Hg$_{3}$Ge$_{3}$Si$_{5}$O$_{17}$ in P1, #1; HISS; computed E$_{g}$ (HISS): 3.39 eV; offset of the lowest direct gap above the band gap calculated with HISS: 0.07 eV
ordered SbOI$_{0.5}$Cl$_{0.5}$ in P$\bar{1}$, #2; HISS; computed E$_{g}$ (HISS): 3.26 eV; offset of the lowest direct gap above the band gap calculated with HISS: 0.00 eV